First-principles data

| Formula | Symmetry | Case | Theory | Surface energy σ [J/m2] |
|---|---|---|---|---|
| tetragonal Ge1 Mg1 Y1(0 0 1) slab | I4/mmm, No. 139 | t<sub>film</sub> = 22.7 Å | PET-OMAD-S (machine-learned potential) | 0.85 |